| compound | symmetry | case | method | result |
|---|---|---|---|---|
| Te2Se | P1 | - | vdW-DF-cx | volume 30.1 A^3/atom |
| Nb2TiMoS8 | Pm | - | PET-MAD-S 1.6 (machine-learned potential) | formation energy per atom -1.06 eV per atom |
| ordered In0.6Ga0.4As(100) surface | Imm2 | film 6.3 angstroms in thickness | PBEsol | ionization energy 5.00 eV |
| copper gallium sulfide (CuGaS2) | Cm | Mg dopant on a Cu site, 11.1% Mg-doped, under -1% (10-10) epitaxial strain | PBE | DOS near E_F (about ±0.4 eV) 0.179 states/eV per atom |